DFT results

Within PBEsol, HfRuNiZn (Pmmm) is found to have a formation enthalpy of -0.4 eV/atom.
Within r2SCAN, CsAu2F7 (C2/c) is found to have a formation enthalpy of -1.6 eV/atom.
Ga₂CuPSeS (C222₁, #20) was studied in LDA (remark: doubtful: it includes the strain energy of another functional's geometry), where its formation enthalpy equals -0.5 eV/atom.
Within PBEsol, Ag₃ZnLi₃ (Amm2, #38) (remark: doubtful: it relaxed to a cell whose proportions differ from the given one's by over 8%) is found to have a formation enthalpy of -0.2 eV/atom.
Within PBEsol, MoW₆ (C2/m, #12) is found to have a formation enthalpy of 0.0 eV/atom.
Within HSE06, In₃Rh₂La₃ (C2/m, #12) (remark: doubtful: it includes the strain energy of another functional's geometry) is found to have a formation enthalpy of -0.8 eV/atom.
Within r2SCAN, SrMg2PtGe (I4mm) is found to have a formation enthalpy of -0.7 eV/atom.
Within AM05, Au₃Li₂KP₂ (R3̄m, #166) is found to have a formation enthalpy of -0.4 eV/atom.
Within PBEsol, RuOs2Pd4 (C2/m) is found to have a formation enthalpy of 0.2 eV/atom.
Within PBEsol, ZrSSe (Pnma) is found to have a formation enthalpy of -1.4 eV/atom.
A sheet of 1T-PtSe2 (P-3m1) (1 layer) was studied in r2SCAN (remark: doubtful: it includes the strain energy of another functional's geometry), where its formation enthalpy equals -0.4 eV/atom.
AlIrSc₂ (P4/mmm, #123) was studied in BEEF-vdW, where its formation enthalpy equals -0.8 eV/atom.
Ag3Cu2 (P4/nmm) was studied in HSE06 (remark: doubtful: it includes the strain energy of another functional's geometry), where its formation enthalpy equals 0.0 eV/atom.
Within SevenNet-l3i5 (machine-learned potential), SrCuNiP2 (I-4m2) is found to have a formation enthalpy of -0.7 eV/atom.
Ga₆Ni₄Ca (P6̄m2, #187) was studied in r2SCAN+rVV10 (remark: doubtful: it includes the strain energy of another functional's geometry), where its formation enthalpy equals -0.4 eV/atom.
Zr₃N (R3̄c, #167) was studied in MACE-MPA-0 (machine-learned potential), where its formation enthalpy equals -0.9 eV/atom.
Ag₂Se₃STa₂O₁₄ (Pm, #6) was studied in r2SCAN+D3(BJ), where its formation enthalpy equals -1.5 eV/atom.
Sn₂CuAuPd (P3m1, #156) was studied in MACE-MPA-0 (machine-learned potential), where its formation enthalpy equals -0.2 eV/atom.
Within r2SCAN, ordered GaSb₀.₅As₀.₅ (Cmmm, #65) is found to have a formation enthalpy of -0.2 eV/atom.
Ga₄InPAs₄ (Imm2, #44) was studied in PBEsol, where its formation enthalpy equals -0.3 eV/atom.
Within r2SCAN+rVV10, ScLa₅As₂S (Cm, #8) is found to have a formation enthalpy of -1.2 eV/atom.
MnNaCs₂H₆ (P3̄m1, #164) was studied in HSE06, where its formation enthalpy equals -0.1 eV/atom.
Bi₂Ba₄KRbO₁₀ (C2/m, #12) was studied in PBEsol, where its formation enthalpy equals -1.9 eV/atom.
Mn3Co7 (P4/mmm) was studied in HSE06 (remark: not the ground state; doubtful: it includes the strain energy of another functional's geometry), where its formation enthalpy equals 0.3 eV/atom.
Within r2SCAN+SOC, SnLa₄Se₃ (I4/mmm, #139) (remark: doubtful: it includes the strain energy of another functional's geometry) is found to have a formation enthalpy of -2.0 eV/atom.
Mo₃S₄Te₂ (Cm, #8) was studied in LDA, where its formation enthalpy equals -0.8 eV/atom.
ZnBaSe₂ (Pnma, #62) was studied in HSE06, where its formation enthalpy equals -1.5 eV/atom.
Co2AgAl4 (R-3m) was studied in MS0 (remark: doubtful: it includes the strain energy of another functional's geometry), where its formation enthalpy equals -0.2 eV/atom.
Ti3Nb3Ge2Si (P-62m) was studied in HSE06 (remark: doubtful: it includes the strain energy of another functional's geometry), where its formation enthalpy equals -0.7 eV/atom.
Within PBEsol, Ga₇AlIn₄P₆As₆ (P1, #1) is found to have a formation enthalpy of -0.3 eV/atom.
Sn₂ZnHgSb₄ (I4̄, #82) was studied in r2SCAN, where its formation enthalpy equals 0.0 eV/atom.
Within LDA, Mn2SnF6 (P-31m) (remark: doubtful: it includes the strain energy of another functional's geometry) is found to have a formation enthalpy of -2.4 eV/atom.